- monoclinic Mg3CdH2F6 (space group C2/m, #12): DFT-PBEsol mean distance from F to its 3 nearest neighbours 2.063 Å, mean distance from H to its 3 nearest neighbours 2.038 Å